Simulation summary

Compound	Space group	Method	ΔH_f [eV atom⁻¹]
Ti3Tc2Ag	P4/mmm, #123	r2SCAN	-0.4